Calculated properties

Within LDA (VWN), MoTe$_8$TiW$_2$ in No. 156 is found to have a theoretical E$_{gap}$ of 0.0 eV.

C$_2$HfTi in No. 59 was studied in PET-OMAD-S (machine-learned potential), where its softest optical mode frequency at q = 0 (negative if unstable) equals 141.4 cm^-1.

In$_3$NbV$_2$ in No. 12 was studied in LDA, where its volume equals 17 Å³ per atom.

MnPt$_5$ in No. 65 was studied in SOGGA, where its density of states within about 0.2 eV of the Fermi energy equals 1.052 states/eV per atom, its spin polarization near the Fermi level equals 22.73 % and its maximum spin magnetic moment on a single atom equals 3.630 μB.

Ag$_2$CdS$_4$Zr in No. 121 ((100) in-plane biaxial strain of -0.5%) was studied in PET-MAD-S 1.6 (machine-learned potential), where its energy relative to the unstrained structure equals 0.103 meV atom⁻¹ and its average in-plane stress (tensile positive) equals -0.146 GPa.

Within PBEsol, Cu$_2$Se$_4$ZnZr in No. 121 is found to have a CBM effective mass of 0.60 m₀.

Within LDA, NiO$_2$Sn in No. 194 (remark: not the ground state) is found to have a density of states within about 0.2 eV of the Fermi energy of 0.588 states/eV per atom, a spin polarization near the Fermi level of 41.94 % and a maximum spin magnetic moment on a single atom of 0.776 μB.

Within HSE06, Pd$_4$Ru$_2$Sc$_3$Zr$_3$ in No. 139 ((110) in-plane biaxial strain of +1.6%) (remark: doubtful) is found to have an energy relative to the unstrained structure of 7.802 meV atom⁻¹.

Br$_6$LaRbSn in No. 149 was studied in LDA (remark: doubtful), where its CBM effective mass equals 3.59 m₀.

Within PET-MAD-S 1.6 (machine-learned potential), CdMg$_3$SeTe$_3$ in No. 156 is found to have a ΔH$_f$ of -1.0 eV per atom.

Within r2SCAN, α-dimagnesium tricarbide (+2.25% shear, axes [001] and [010]) is found to have an energy relative to the unstrained structure of 0.541 meV atom⁻¹ and a shear stress σ$_s$ of 0.616 GPa.

CrO$_4$Sn in No. 198 was studied in r2SCAN+rVV10, where its CBM effective mass equals 5.22 m₀.